First-principles data

formula & space group & case & theory & remark & result \\
\hline
cubic nickel disilicide & Fm$\bar{3}$m & C bound to the Ni vacancy, 4-fold Si-coordinated C, relative to the defect-free host, chemical potentials of diamond and pure Ni & RPBE on rescaled r²SCAN geometries & not checked against measurements & solution energy (without zero-point energy) 3.97 eV \\
gas-phase ligand exchange Ir(acac)(cod) + Al(CH3)3 → Ir(CH3)(cod) + Al(acac)(CH3)2 & - & acac: acetylacetonate, cod: 1,5-cyclooctadiene & PW6B95-D3(BJ)//ωB97X-D3(BJ) & not checked against measurements & reaction enthalpy at 298 K -46.8 kJ/mol \\
F-bearing fluorinated hexagonal La$_{2}$O$_{3}$(0001), restructured, after 1.7 HF/nm² have adsorbed & - & lateral cell area of 1.20 nm² & r²SCAN+rVV10 & a rebuilt layer, which a real surface needn't reach & mean Bader charge before the modification (surface La bonded to 1 F of the added atoms) 2.20 e; mean Bader charge after the modification (surface La bonded to 1 F of the added atoms) 2.23 e; mean length of the intact back bonds to F, O before the modification (surface La bonded to 1 F of the added atoms) 2.450 Å; mean length of the intact back bonds to F, O after the modification (surface La bonded to 1 F of the added atoms) 2.446 Å \\
hydroxylated α-cristobalite SiO$_{2}$(101) with 4.9 single silanols per nm² & - & reaction O-AlMe2* + O3 → O-AlMe(OOOMe)* (oxidant's insertion; following O-H* + AlMe3 → O-AlMe2* + CH4; the grafted Al is bonded to one O and one OH of the surface), 1.63 nm² slab cell & RPBE//r²SCAN+rVV10 & not checked against measurements; a barrierless path may exist; a lower path may exist; one determinant describes ozone poorly; the surface has already gained unpaired spins & activation barrier (from the adsorbed state) 0.10 eV; overall barrier (largest rise from any state to a later one) 0.10 eV \\
sapphire (aluminum oxide) & - & complex of silicon on the aluminum site and a native oxygen interstitial, charge 0, spin 1/2, about C1 symmetry, nucleus: Si with 6 O at 1.70 to 1.95 Å, part of the defect, 3.72 Å from the atom with the most spin & DD-PBE0 on HSE06 geometries & this charge is never the stable one & net spin on the atom (in its Voronoi cell) 0.004 electrons \\
cubic scandium nitride & Fm$\bar{3}$m & under (111)[11$\bar{2}$] shear, all other stress components relaxed & r2SCAN & this method missed its lab check; in r2SCAN an instability sets in before the peak & ideal shear strength (first peak of the true stress) 42.7 GPa; ratio of the ideal strength to the shear modulus 0.266 \\
isolated Sn adatom on Mo(100) & - & - & PBEsol & the same calculation in r2SCAN+rVV10 missed its lab check on metal adatoms & adsorption energy from the free atom (negative if bound) -5.529 eV \\
AuAl2 & Fm-3m & free-standing 0.85 nm thick (110) film, 4 atomic layers, 300 K, current along [001] & PBEsol on rescaled r²SCAN geometries & not checked against measurements & ballistic conductance per width (Fermi level shifted by -0.2 eV) 8.49 G₀/nm; ballistic conductance per width (Fermi level shifted by -0.1 eV) 8.05 G₀/nm; ballistic conductance per width (Fermi level shifted by +0.1 eV) 8.21 G₀/nm; ballistic conductance per width (Fermi level shifted by +0.2 eV) 7.71 G₀/nm \\
a bilayer of H-WSTe (S-W-Te from the bottom) sliding from AbA BaB to AbA CbC stacking & - & sites lettered from the bottom, anions in capitals & LDA & not checked against measurements; rough, as the gap is nearly or fully closed; the LDA lacks long-range dispersion & interlayer binding energy (in AbA BaB stacking) 15.05 meV/Å² \\
O vacancy plus H close to the interface between SiO$_{2}$ and a polar face of GaN & - & Ga-face (0001) GaN/a-SiO$_{2}$ interface 1, 5.8 Å into the SiO$_{2}$ & HSE06 & one site in one model; not checked against measurements & binding energy (positive if bound) relative to a free H atom (charge 0 before and after) 2.17 eV; binding energy (positive if bound) relative to a free H atom (Fermi level at the CBM of GaN) 2.72 eV \\
adsorbate-free cubic-phase TaN(100) with structural distortion & - & Cl atom (bonded to Ta, and to Ta of the surface; one of 4 alike) of intact adsorbed TaCl5, areal coverage of 0.65 per square nanometer & PBEsol ΔSCF on r²SCAN+rVV10 geometries & not checked against measurements; the thin slab distorts; the surface is metastable, as it has a lower form; the slab is probably too thin, so it may be 0.4 eV off & core-level Cl 2p3/2 binding-energy shift (relative to Cl bonded to Ta in gaseous TaCl5, a mean over 5 such atoms, after adding the adsorbate-free surface's work function) -3.05 eV \\
gas-phase dissociative electron attachment e⁻ + Te(OH)(OtBu) → Te(OH)⁻ + OtBu & - & - & CCSD(T)//ωB97X-D3(BJ) & not checked against measurements & thermochemical threshold energy at 0 K 0.76 eV \\